| formula | case | functional | remark | result |
|---|---|---|---|---|
| edge-site Si–H bond scission of Si(OH)–H by NH2O⁻ in aqueous solution, modelled with a ten-atom silicon cage capped by H as on a (100) face | associative pathway, 3 additional explicit waters, etchant concentration 1 mol/L | ωB97M-V/SMD//B3LYP-D4 | this method missed its lab check | ΔG of the reactant complex vs. separated reactants (25 °C) -21.1 kJ mol⁻¹; free energy of TS1 (Si–O formation with H transfer) relative to the isolated reactants at 25 °C 15.9 kJ mol⁻¹; relative Gibbs energy of the intermediate adduct (25 °C, separated reactants taken as zero) -18.9 kJ mol⁻¹; G_TS2 − ΣG(isolated reactants) at 25 °C (cleavage of the Si–H bond accompanied by 2 H transfers) 30.9 kJ mol⁻¹; ΔGPC relative to isolated reactants (T = 25 °C) -95.6 kJ mol⁻¹ |
| aqueous hydrolysis of the Si-O bond joining SiF3 and OSi(CH3)3 in a silylated-oxide or low-k-film cluster model, with water as the only reagent | microsolvated by 3 additional waters, in pure water, associative channel | PBE0-D3(BJ)/SMD//B3LYP-D4 | this method missed its lab check | ΔG of the reactant complex vs. separated reactants (25 °C) 30.5 kJ mol⁻¹; ΔG of the first intermediate (adduct) vs. separated reactants at 25 °C 22.5 kJ mol⁻¹; G(INT2, adduct) − G(separated reactants) at 25 °C 21.7 kJ mol⁻¹; ΔG(separated reactants → adduct IM3) at 25 °C 27.6 kJ mol⁻¹; ΔG(TS4) vs. separated reactants (Si–O cleavage, 25 °C) 45.0 kJ mol⁻¹ |
| the aqueous cleavage of the Zr-N bond of ZrF3-NH2 (a cluster model of the oxidised surface of a nitride of Zr) by OH⁻ | 3 further explicit waters, etchant at 1 mol/L, hydrolysis | LC-ωPBE-D3(BJ)/SMD//B3LYP-D4 | this method missed its lab check; includes the metal's uptake of water; the metal may hold too few waters | ΔG of the reactant complex vs. separated reactants (25 °C) -185.2 kJ mol⁻¹; free energy change from the separate reactants to the Zr-N bond-breaking transition state at 25 °C -134.8 kJ mol⁻¹; ΔGPC relative to isolated reactants (T = 25 °C) -176.1 kJ mol⁻¹ |
| the aqueous oxidation of the Si-Ge bond of SiH2(GeH3)-GeH3 (a cluster model of SiGe) by HO2⁻ | 1 further explicit water, etchant at 1 mol/L, multistep oxidation | DLPNO-CCSD(T)/CBS//B3LYP-D4 plus ωB97M-V/SMD solvation | this method missed its lab check; with so few waters the separated reactants lie too high, so the etchant seems too reactive | ΔG of the reactant complex vs. separated reactants (25 °C) 30.6 kJ mol⁻¹; G(TS1) − G(separated reactants) for Si–O formation at 25 °C 36.6 kJ mol⁻¹; relative Gibbs energy of the intermediate adduct (25 °C, separated reactants taken as zero) 1.9 kJ mol⁻¹; TS2 free energy at 25 °C referenced to infinitely separated reactants (Ge-O bond making, Si-Ge and O-O bond breaking) 24.6 kJ mol⁻¹; ΔGPC relative to isolated reactants (T = 25 °C) -425.8 kJ mol⁻¹ |
| the aqueous cleavage of the Si-Cl bond of Si(SiH3)3-Cl (a cluster model of silicon after a halogen's etch) by HF | 2 further explicit waters, etchant at 1 mol/L, associative path | PBE0-D3(BJ)/SMD//B3LYP-D4 | this method missed its lab check | ΔG of the reactant complex vs. separated reactants (25 °C) 34.3 kJ mol⁻¹; free energy of TS1 (Si–F formation with H transfer) relative to the isolated reactants at 25 °C 38.4 kJ mol⁻¹; relative Gibbs energy of the intermediate adduct (25 °C, separated reactants taken as zero) 34.2 kJ mol⁻¹; ΔG(separated reactants → TS2) for Si–Cl bond cleavage with transfer of hydrogen at 25 °C 68.7 kJ mol⁻¹; ΔGPC relative to isolated reactants (T = 25 °C) 16.7 kJ mol⁻¹ |
| HCl-mediated Sn–O bond scission in aqueous Sn(CH3)2(OH)-OSn(OH)2CH3 (a molecular model of a tin-oxo photoresist) | reactants plus 3 explicit H2O, preformed etchant complex conc. 1 M, incoming group attaches to the metal first | ωB97M-V/C-PCM//B3LYP-D4 | this method missed its lab check; includes the metal's uptake of water; the metal may hold too few waters; forms with a further bridge, which can be much lower, were left out | ΔG of the reactant complex vs. separated reactants (25 °C) -72.0 kJ mol⁻¹; G_rel of the intermediate after coordination of a new non-water ligand to the metal and before bond cleavage (25 °C, reference: separated reactants) -69.2 kJ mol⁻¹; ΔGPC relative to isolated reactants (T = 25 °C) -59.9 kJ mol⁻¹ |
| the aqueous cleavage of the Ge-O bond of Ge(OH)3-OSiH3 (a cluster model of SiGe's oxide) by H3PO4 | 6 further explicit waters, etchant at 1 mol/L, associative path | LC-ωPBE-D3(BJ)/SMD//B3LYP-D4 | this method missed its lab check | ΔG of the reactant complex vs. separated reactants (25 °C) 25.6 kJ mol⁻¹; G(TS1) − G(separated reactants) for Ge–O formation at 25 °C 47.6 kJ mol⁻¹; ΔG of the first intermediate (adduct) vs. separated reactants at 25 °C 29.3 kJ mol⁻¹; Gibbs free energy of the second transition state (H transfer) relative to the separated reactants at 25 °C 43.9 kJ mol⁻¹; G(INT2, adduct) − G(separated reactants) at 25 °C 42.3 kJ mol⁻¹; free energy at 25 °C of the third activated complex (cleavage of the Ge-O bond) with the separated reactants taken as zero 52.8 kJ mol⁻¹ |
| aqueous oxidation of the Si-H bond of SiH2(CH3)-H (a cluster model of hydrogen-rich SiC or SiCO) by peracetic acid | microsolvated by 3 additional H2O, c(etchant) = 1 mol/L, oxidation in multiple steps | r2SCAN-D4/SMD//B3LYP-D4 | this method missed its lab check | ΔG of the reactant complex vs. separated reactants (25 °C) 21.3 kJ mol⁻¹; G(TS1) − G(separated reactants) for Si–O formation at 25 °C 118.5 kJ mol⁻¹; relative Gibbs energy of the intermediate adduct (25 °C, separated reactants taken as zero) 105.8 kJ mol⁻¹; Gibbs free energy change from the separate reactants to transition state 2 (O–H bond formation, Si–H and O–O bond rupture, H transfer) at 25 °C 100.6 kJ mol⁻¹; ΔGPC relative to isolated reactants (T = 25 °C) -403.0 kJ mol⁻¹ |
| H3O⁺-mediated hydrolytic cleavage of the Si–Si bond in the silicon model cluster SiH(SiH3)F-SiH3 in aqueous acid | associative pathway, 3 additional explicit waters, etchant concentration 1 mol/L | LC-ωPBE-D3(BJ)/SMD//B3LYP-D4 | this method missed its lab check; probably too high, as the hydronium must stay beside the bond | ΔG of the reactant complex vs. separated reactants (25 °C) 38.7 kJ mol⁻¹; relative Gibbs energy of the intermediate adduct (25 °C, separated reactants taken as zero) 59.9 kJ mol⁻¹; ΔG‡ of TS2 for Si–Si scission with 2 H transfers at 25 °C, measured from the separated reactants 167.7 kJ mol⁻¹; ΔGPC relative to isolated reactants (T = 25 °C) -46.0 kJ mol⁻¹ |
| water-induced Si–O bond scission in aqueous SiH(GeH3)2-OH (a molecular model of SiGe) | microsolvated by 3 additional waters, in pure water, associative channel | ωB97M-V/SMD//B3LYP-D4 | this method missed its lab check | ΔG of the reactant complex vs. separated reactants (25 °C) 13.0 kJ mol⁻¹; relative Gibbs energy of the intermediate adduct (25 °C, separated reactants taken as zero) 90.1 kJ mol⁻¹; ΔGPC relative to isolated reactants (T = 25 °C) 12.4 kJ mol⁻¹ |
| H3O⁺-mediated Si–O bond hydrolysis in SiF3–OSiH3 (SiO2 cluster model) in aqueous solution | associative path, 1 extra explicit water, 1 M etchant | LC-ωPBE-D3(BJ)/SMD//B3LYP-D4 | this method missed its lab check; with so few waters the separated reactants lie too high, so the etchant seems too reactive | ΔG of the reactant complex vs. separated reactants (25 °C) 33.0 kJ mol⁻¹; G(TS1) − G(separated reactants) for Si–O formation at 25 °C 87.4 kJ mol⁻¹; ΔG of the first intermediate (adduct) vs. separated reactants at 25 °C 76.5 kJ mol⁻¹; G(TS2, 2 H transfers) − G(separated reactants) at 25 °C 107.4 kJ mol⁻¹; ΔGPC relative to isolated reactants (T = 25 °C) 62.4 kJ mol⁻¹ |
| the aqueous cleavage of the Si-N bond of SiF2-NH in the ring SiF2NH(SiH2NH) (a cluster model of silicon nitride) by OH⁻ | 3 further explicit waters, etchant at 1 mol/L, associative path | LC-ωPBE-D3(BJ)/SMD//B3LYP-D4 | this method missed its lab check | ΔG of the reactant complex vs. separated reactants (25 °C) 40.1 kJ mol⁻¹; free energy of TS1 (Si–O formation with H transfer) relative to the isolated reactants at 25 °C 42.8 kJ mol⁻¹; relative Gibbs energy of the intermediate adduct (25 °C, separated reactants taken as zero) -49.9 kJ mol⁻¹; free energy at 25 °C of the transition state TS2 for Si–N cleavage with 2-fold H transfer relative to the reactants at infinite separation -45.4 kJ mol⁻¹; ΔGPC relative to isolated reactants (T = 25 °C) -151.9 kJ mol⁻¹ |
| breaking of the Si-O bond in a cluster model of SiO2, Si(OH)3-OSi(OH)3, on reaction with H3PO4 in the aqueous phase | associative pathway, 6 additional explicit waters, etchant concentration 1 mol/L | LC-ωPBE-D3(BJ)/SMD//B3LYP-D4 | this method missed its lab check | ΔG of the reactant complex vs. separated reactants (25 °C) 3.3 kJ mol⁻¹; G(TS1) − G(separated reactants) for Si–O formation at 25 °C 63.2 kJ mol⁻¹; relative Gibbs energy of the intermediate adduct (25 °C, separated reactants taken as zero) 52.4 kJ mol⁻¹; ΔG(separated reactants → TS2) for Si–O bond cleavage with transfer of hydrogen at 25 °C 64.7 kJ mol⁻¹; ΔGPC relative to isolated reactants (T = 25 °C) 18.2 kJ mol⁻¹ |
| Si-O bond breaking in the organosilicate low-k cluster Si(CH3)2(OH)-OSi(OH)3 by HO2⁻ in aqueous solution, the O-O bond of HO2⁻ staying intact | associative pathway, 3 additional explicit waters, etchant concentration 1 mol/L | ωB97M-V/SMD//B3LYP-D4 | this method missed its lab check | ΔG of the reactant complex vs. separated reactants (25 °C) -19.3 kJ mol⁻¹; free energy of TS1 (Si–O formation with H transfer) relative to the isolated reactants at 25 °C 39.5 kJ mol⁻¹; relative Gibbs energy of the intermediate adduct (25 °C, separated reactants taken as zero) 25.6 kJ mol⁻¹; ΔG(isolated reactants → transition state 2) for cleavage of the Si–O bond at 25 °C 42.7 kJ mol⁻¹; ΔGPC relative to isolated reactants (T = 25 °C) -0.2 kJ mol⁻¹ |
| aqueous cleavage of the Si-H bond of Si-H at a corner of a ten-atom cage cut from silicon and capped with H, as on a (111) face (a cluster model of silicon) by HF2⁻ with NH4⁺ | direct mechanism with no adduct intermediate, 3 additional explicit waters, preformed etchant complex at 1 mol/L | PBE0-D3(BJ)/SMD//B3LYP-D4 | this method missed its lab check | ΔG of the reactant complex vs. separated reactants (25 °C) 26.9 kJ mol⁻¹; Gibbs free energy of activation for Si–F bond formation, Si–H bond cleavage and H transfer at 25 °C relative to the separated reactants 120.2 kJ mol⁻¹; ΔGPC relative to isolated reactants (T = 25 °C) 1.7 kJ mol⁻¹ |
| aqueous oxidation of the Si-H bond of Si(SiH3)F2-H (a cluster model of silicon) by H2O2 with HF | 1 mol dm⁻³ preassociated etchant, 3 further water molecules treated explicitly, oxidation in more than one elementary step | r2SCAN-D4/SMD//B3LYP-D4 | this method missed its lab check | ΔG of the reactant complex vs. separated reactants (25 °C) 19.1 kJ mol⁻¹; relative Gibbs energy of the intermediate adduct (25 °C, separated reactants taken as zero) 23.7 kJ mol⁻¹; Gibbs free energy change from the separate reactants to transition state 2 (O–H bond formation, Si–H and O–O bond rupture, H transfer) at 25 °C 39.3 kJ mol⁻¹; ΔGPC relative to isolated reactants (T = 25 °C) -458.1 kJ mol⁻¹ |
| the aqueous cleavage of the Si-N bond of Si(OH)3-NH2 (a cluster model of silicon nitride) by HF | 6 further explicit waters, etchant at 1 mol/L, associative path | r2SCAN-D4/SMD//B3LYP-D4 | this method missed its lab check | ΔG of the reactant complex vs. separated reactants (25 °C) -21.4 kJ mol⁻¹; G(TS1) − G(separated reactants) for Si–F formation at 25 °C 9.8 kJ mol⁻¹; relative Gibbs energy of the intermediate adduct (25 °C, separated reactants taken as zero) -47.2 kJ mol⁻¹; ΔG(separated reactants → TS2) for Si–N bond cleavage with transfer of hydrogen at 25 °C -27.9 kJ mol⁻¹; ΔGPC relative to isolated reactants (T = 25 °C) -59.2 kJ mol⁻¹ |
| reaction in which peracetic acid oxidizes the Si–Ge bond of the SiGe model cluster Si(OH)3–Ge(SiH3)3 in water | microsolvated by 3 additional H2O, c(etchant) = 1 mol/L, oxidation in multiple steps | r2SCAN-D4/SMD//B3LYP-D4 | this method missed its lab check | ΔG of the reactant complex vs. separated reactants (25 °C) 11.2 kJ mol⁻¹; free energy of TS1 (Si–O formation with H transfer) relative to the isolated reactants at 25 °C 59.2 kJ mol⁻¹; relative Gibbs energy of the intermediate adduct (25 °C, separated reactants taken as zero) 40.8 kJ mol⁻¹; TS2 free energy at 25 °C referenced to infinitely separated reactants (Ge-O bond making, Si-Ge and O-O bond breaking) 34.1 kJ mol⁻¹; ΔGPC relative to isolated reactants (T = 25 °C) -432.5 kJ mol⁻¹ |
| HF2⁻ attack on a Ti(OH)3-OTi(OH)3 cluster representing TiO2 with Ti–O bond rupture in aqueous medium | no further explicit waters, etchant at 1 mol/L, a path on which the metal first binds the new group | LC-ωPBE-D3(BJ)/SMD//B3LYP-D4 | this method missed its lab check; includes the metal's uptake of water; the metal may hold too few waters; with so few waters the separated reactants lie too high, so the etchant seems too reactive; forms with a further bridge, which can be much lower, were left out | ΔG of the reactant complex vs. separated reactants (25 °C) -5.9 kJ mol⁻¹; free energy of TS1 (Ti–F formation with H transfer) relative to the isolated reactants at 25 °C 6.2 kJ mol⁻¹; ΔG for forming the first intermediate, with the bond unbroken and a new non-water ligand on the metal, from the separate reactants at 25 °C -31.1 kJ mol⁻¹; Gibbs free energy change ΔG on going from the separated reactants to the second TS (Ti–F bond formation) at 25 °C -10.6 kJ mol⁻¹; ΔG of the second intermediate vs. separated reactants (bond intact, new ligand other than H2O on the metal, 25 °C) -60.8 kJ mol⁻¹; free energy at 25 °C of the third activated complex (cleavage of the Ti-O bond) with the separated reactants taken as zero -17.1 kJ mol⁻¹ |
| aqueous cleavage of the Ga-O bond of Ga(OH)2(H2O)-OSn(OH)3 (a cluster model of an oxide of In, Ga, Zn or Sn, such as IGZO or ITO) by oxalic acid | 3 additional explicit water molecules, 1 M etchant, pathway in which the metal first binds the incoming group | LC-ωPBE-D3(BJ)/SMD//B3LYP-D4 | this method missed its lab check; includes the metal's uptake of water; the metal may hold too few waters; forms with a further bridge, which can be much lower, were left out | ΔG of the reactant complex vs. separated reactants (25 °C) -77.8 kJ mol⁻¹; ΔG for forming the first intermediate, with the bond unbroken and a new non-water ligand on the metal, from the separate reactants at 25 °C -85.4 kJ mol⁻¹; free energy at 25 °C of the third activated complex (cleavage of the Ga-O bond) with the separated reactants taken as zero -74.9 kJ mol⁻¹ |
| SiH2(SiH3)-H + H2O (aqueous Si–H cleavage, H3PO4-assisted, Si cluster model) | explicit solvation by 3 extra waters, 1 molar etchant, direct channel, not via an adduct | ωB97M-V/C-PCM//B3LYP-D4 | this method missed its lab check | ΔG of the reactant complex vs. separated reactants (25 °C) 39.5 kJ mol⁻¹; free energy change at 25 °C from the separate reactants to the transition state for Si-O bond making, Si-H bond breaking and 3 H transfers 146.8 kJ mol⁻¹; ΔGPC relative to isolated reactants (T = 25 °C) -25.6 kJ mol⁻¹ |
| oxidation of the Si–Si bond in the silicon cluster model Si(OH)3–SiH2OH by aqueous peracetic acid | microsolvated by 3 additional H2O, c(etchant) = 1 mol/L, oxidation in multiple steps | LC-ωPBE-D3(BJ)/SMD//B3LYP-D4 | this method missed its lab check | ΔG of the reactant complex vs. separated reactants (25 °C) 13.8 kJ mol⁻¹; G(TS1) − G(separated reactants) for Si–O formation at 25 °C 84.5 kJ mol⁻¹; ΔG of the pre-cleavage intermediate measured from the separated reactants at 25 °C 52.1 kJ mol⁻¹; TS2 free energy at 25 °C referenced to infinitely separated reactants (Si-O bond making, Si-Si and O-O bond breaking) 84.0 kJ mol⁻¹; ΔGPC relative to isolated reactants (T = 25 °C) -565.2 kJ mol⁻¹ |
| Si–Si bond cleavage in the silicon cluster model SiHF2-SiH3 by HF2⁻ in the presence of NH4⁺ in aqueous solution | microsolvated by 3 additional H2O, c(preassociated etchant) = 1 mol/L, associative path | ωB97M-V/SMD//B3LYP-D4 | this method missed its lab check | ΔG of the reactant complex vs. separated reactants (25 °C) 21.6 kJ mol⁻¹; G(TS1) − G(separated reactants) for Si–F formation at 25 °C 22.3 kJ mol⁻¹; ΔG of the first intermediate (adduct) vs. separated reactants at 25 °C -2.2 kJ mol⁻¹; free energy of the Si–F bond-forming/H-transfer transition state TS2 at 25 °C relative to the reactants at infinite separation 31.1 kJ mol⁻¹; G(INT2, adduct) − G(separated reactants) at 25 °C 23.6 kJ mol⁻¹; ΔG of the third saddle point relative to separated reactants, breaking of the Si-Si bond, 25 °C 59.2 kJ mol⁻¹ |
| the aqueous oxidation of the Si-H bond of SiH3-H by H2O2 with HCl | 3 further explicit waters, etchant at 1 mol/L, its parts already together, one-step oxidation | PBE0-D3(BJ)/SMD//B3LYP-D4 | this method missed its lab check | ΔG of the reactant complex vs. separated reactants (25 °C) 26.9 kJ mol⁻¹; TS free energy vs. isolated reactants (Si-O and H-O made, Si-H and O-O broken, with H transfer) at 25 °C 134.9 kJ mol⁻¹; ΔGPC relative to isolated reactants (T = 25 °C) -409.7 kJ mol⁻¹ |
| Ge-Ge bond cleavage by HF in the germanium cluster model Ge(GeH3)(OH)2-GeH3 in water | no additional explicit waters, 1 M etchant, direct pathway without adduct formation | PBE0-D3(BJ)/SMD//B3LYP-D4 | this method missed its lab check | ΔG of the reactant complex vs. separated reactants (25 °C) -7.4 kJ mol⁻¹; Gibbs free energy of the TS relative to separated reactants, Ge-F formation with Ge-Ge cleavage and H transfer, at 25 °C 170.4 kJ mol⁻¹; ΔGPC relative to isolated reactants (T = 25 °C) -19.7 kJ mol⁻¹ |
| aqueous cleavage of the Si-O bond of Si(CH2NH2)(OH)2-OSiH3 (a cluster model of a low-k film or a silane's monolayer) by water | microsolvated by 3 additional waters, in pure water, associative channel | PBE0-D3(BJ)/SMD//B3LYP-D4 | this method missed its lab check | ΔG of the reactant complex vs. separated reactants (25 °C) -9.4 kJ mol⁻¹; free energy of TS1 (Si–O formation with H transfer) relative to the isolated reactants at 25 °C 44.4 kJ mol⁻¹; relative Gibbs energy of the intermediate adduct (25 °C, separated reactants taken as zero) 11.0 kJ mol⁻¹; ΔG(isolated reactants → transition state 2) for cleavage of the Si–O bond at 25 °C 34.7 kJ mol⁻¹; ΔGPC relative to isolated reactants (T = 25 °C) -9.3 kJ mol⁻¹ |
| the aqueous oxidation of the Si-Si bond of SiH2(SiH3)-SiH3 (a cluster model of silicon) by H2O2 | 1 further explicit water, etchant at 1 mol/L, multistep oxidation | ωB97M-V/SMD//B3LYP-D4 | this method missed its lab check | ΔG of the reactant complex vs. separated reactants (25 °C) 26.7 kJ mol⁻¹; G(TS1) − G(separated reactants) for Si–O formation at 25 °C 136.6 kJ mol⁻¹; ΔG of the pre-cleavage intermediate measured from the separated reactants at 25 °C 132.0 kJ mol⁻¹; TS2 free energy at 25 °C referenced to infinitely separated reactants (Si-O bond making, Si-Si and O-O bond breaking) 137.1 kJ mol⁻¹; ΔGPC relative to isolated reactants (T = 25 °C) -465.6 kJ mol⁻¹ |
| the aqueous cleavage of the Si-Ge bond of SiH(OH)2-GeH3 (a cluster model of SiGe) by NH2O⁻ | 3 further explicit waters, etchant at 1 mol/L, associative path | PBE0-D3(BJ)/SMD//B3LYP-D4 | this method missed its lab check | ΔG of the reactant complex vs. separated reactants (25 °C) -30.6 kJ mol⁻¹; G(TS1) − G(separated reactants) for Si–O formation at 25 °C 15.3 kJ mol⁻¹; ΔG of the first intermediate (adduct) vs. separated reactants at 25 °C -5.7 kJ mol⁻¹; ΔG(isolated reactants → transition state 2) for cleavage of the Si–Ge bond at 25 °C -1.7 kJ mol⁻¹; Gibbs free energy change at 25 °C from the separated reactants to the second intermediate, with the bond broken and a new group bonded to the central atom -39.2 kJ mol⁻¹; Gibbs energy ΔG of transition state 3 (hydrogen transfer step) with respect to infinitely separated reactants at 25 °C -29.3 kJ mol⁻¹ |
| the aqueous cleavage of the Si-O bond of SiF3-OSi(OH)3 (a cluster model of SiO2) by water | 4 further explicit waters, in pure water, associative path | ωB97M-V/SMD//B3LYP-D4 | this method missed its lab check | ΔG of the reactant complex vs. separated reactants (25 °C) 9.9 kJ mol⁻¹; ΔG of the first intermediate (adduct) vs. separated reactants at 25 °C 5.1 kJ mol⁻¹; Gibbs free energy of the second transition state (H transfer) relative to the separated reactants at 25 °C 8.2 kJ mol⁻¹; G(INT2, adduct) − G(separated reactants) at 25 °C 2.9 kJ mol⁻¹; Gibbs energy ΔG of transition state 3 (hydrogen transfer step) with respect to infinitely separated reactants at 25 °C 26.0 kJ mol⁻¹; ΔG(separated reactants → adduct IM3) at 25 °C 19.0 kJ mol⁻¹ |
| reaction in which peracetic acid oxidizes the Si–Ge bond of the SiGe model cluster Si(OH)2F–GeH3 in water | microsolvated by 3 additional H2O, c(etchant) = 1 mol/L, oxidation in multiple steps | LC-ωPBE-D3(BJ)/SMD//B3LYP-D4 | this method missed its lab check | ΔG of the reactant complex vs. separated reactants (25 °C) 20.3 kJ mol⁻¹; free energy of TS1 (Si–O formation with H transfer) relative to the isolated reactants at 25 °C 50.3 kJ mol⁻¹; relative Gibbs energy of the intermediate adduct (25 °C, separated reactants taken as zero) 53.2 kJ mol⁻¹; free energy of the second transition state (formation of the Ge-O bond, cleavage of the Si-Ge and O-O bonds and hydrogen transfer) with respect to the isolated reactants at 25 °C 85.8 kJ mol⁻¹; ΔGPC relative to isolated reactants (T = 25 °C) -455.5 kJ mol⁻¹ |
| OH⁻ attack on a SiH2(GeH3)-GeH3 cluster representing SiGe with Si–Ge bond rupture in aqueous medium | associative pathway, 6 additional explicit waters, etchant concentration 1 mol/L | LC-ωPBE-D3(BJ)/SMD//B3LYP-D4 | this method missed its lab check | ΔG of the reactant complex vs. separated reactants (25 °C) 26.3 kJ mol⁻¹; G(TS1) − G(separated reactants) for Si–O formation at 25 °C 53.5 kJ mol⁻¹; ΔG of the first intermediate (adduct) vs. separated reactants at 25 °C 39.9 kJ mol⁻¹; ΔG(isolated reactants → transition state 2) for cleavage of the Si–Ge bond at 25 °C 69.9 kJ mol⁻¹; Gibbs free energy change at 25 °C from the separated reactants to the second intermediate, with the bond broken and a new group bonded to the central atom 36.1 kJ mol⁻¹; Gibbs energy ΔG of transition state 3 (hydrogen transfer step) with respect to infinitely separated reactants at 25 °C 38.2 kJ mol⁻¹ |
| H3O⁺-mediated Si–O bond hydrolysis in Si(OH)F2–OSiH3 (SiO2 cluster model) in aqueous solution | associative path, 1 extra explicit water, 1 M etchant | ωB97M-V/C-PCM//B3LYP-D4 | this method missed its lab check; with so few waters the separated reactants lie too high, so the etchant seems too reactive | ΔG of the reactant complex vs. separated reactants (25 °C) 32.5 kJ mol⁻¹; G(TS1) − G(separated reactants) for Si–O formation at 25 °C 62.8 kJ mol⁻¹; ΔG of the first intermediate (adduct) vs. separated reactants at 25 °C 61.6 kJ mol⁻¹; Gibbs free energy of the second transition state (H transfer) relative to the separated reactants at 25 °C 104.3 kJ mol⁻¹; G(INT2, adduct) − G(separated reactants) at 25 °C 75.4 kJ mol⁻¹; Gibbs free energy of TS3 (Si-O bond cleavage and H transfer) relative to the separated reactants at 25 °C 79.7 kJ mol⁻¹ |